Simulation summary

Within HSE06 on r²SCAN+rVV10 geometries, Ca/Ti co-substituted AlN in the layered hexagonal phase, kept flat, with cation-site fractions of 16.7% and 16.7%, respectively (lattice-matched in plane to wurtzite (0001), biaxially strained by +3%, one SQS supercell (Al32Ca8Ti8N48)) (remark: not checked against measurements) is found to have an energy relative to the wurtzite film of 164.7 meV per formula unit.
Within r2SCAN meta-GGA, layered hexagonal (held flat) GaN with Ca on 16.7% of the cation sites and Hf on 16.7% of the cation sites (clamped to the wurtzite phase's (0001) plane at +2% biaxial strain, one quasi-random Ga32Ca8Hf8N48 cell) (remark: not checked against measurements) is found to have an energy relative to the wurtzite film of 257.0 meV per formula unit.
Within DFT-LDA, layered hexagonal (held flat) Al0.75Sc0.25N with Hf on 6.25% of the cation sites and compensating vacancies on 2.08% of the cation sites (clamped to the wurtzite phase's (0001) plane at -1% biaxial strain, one quasi-random Al32Sc12Hf3N48 cell) (remark: not checked against measurements) is found to have an energy relative to the wurtzite film of 208.8 meV per formula unit.
layered hexagonal phase of ZnO with a calcium cation fraction of 8.33%, constrained to stay flat (lattice-matched in plane to wurtzite (0001), biaxially strained by +1%, one SQS supercell (Zn44Ca4O48)) was studied in r²SCAN+rVV10 (remark: not checked against measurements), where its energy relative to the wurtzite film equals 171.1 meV per formula unit.
Si-doped layered hexagonal AlN with charge-compensating cation vacancies (Si on 6.25%, vacancies on 2.08% of cation sites), layers held flat (lattice-matched in plane to wurtzite (0001), biaxially strained by -2%, one SQS supercell (Al44Si3N48)) was studied in DFT-LDA (remark: not checked against measurements), where its energy relative to the wurtzite film equals 532.8 meV per formula unit.
Zn/Si co-substituted AlN in the layered hexagonal phase, kept flat, with cation-site fractions of 16.7% and 16.7%, respectively (lattice-matched in plane to wurtzite (0001), biaxially strained by 0%, one SQS supercell (Al32Zn8Si8N48)) was studied in HSE06 on r²SCAN+rVV10 geometries (remark: not checked against measurements), where its energy relative to the wurtzite film equals 510.3 meV per formula unit.
layered hexagonal phase of ZnO with a calcium cation fraction of 25%, constrained to stay flat (lattice-matched in plane to wurtzite (0001), biaxially strained by +3%, one SQS supercell (Zn36Ca12O48)) was studied in r2SCAN meta-GGA (remark: not checked against measurements), where its energy relative to the wurtzite film equals 70.9 meV per formula unit.
Within r²SCAN+rVV10, layered hexagonal phase of ZnO with a cadmium cation fraction of 8.33%, constrained to stay flat (lattice-matched in plane to wurtzite (0001), biaxially strained by +3%, one SQS supercell (Zn44Cd4O48)) (remark: not checked against measurements) is found to have an energy relative to the wurtzite film of 105.9 meV per formula unit.
layered hexagonal (held flat) Al0.67Sc0.33N with Y on 16.7% of the cation sites (clamped to the wurtzite phase's (0001) plane at +2% biaxial strain, one quasi-random Al24Sc16Y8N48 cell) was studied in DFT-LDA (remark: not checked against measurements), where its energy relative to the wurtzite film equals 55.8 meV per formula unit.
Within DFT (PBEsol), layered hexagonal (held flat) AlN with Zn on 8.33% of the cation sites and Zr on 8.33% of the cation sites (clamped to the wurtzite phase's (0001) plane at +3% biaxial strain, one quasi-random Al40Zn4Zr4N48 cell) (remark: not checked against measurements) is found to have an energy relative to the wurtzite film of 142.0 meV per formula unit.
Within DFT-LDA, layered hexagonal (held flat) AlN with Zn on 16.7% of the cation sites and Hf on 16.7% of the cation sites (clamped to the wurtzite phase's (0001) plane at 0% biaxial strain, one quasi-random Al32Zn8Hf8N48 cell) (remark: not checked against measurements) is found to have an energy relative to the wurtzite film of 289.4 meV per formula unit.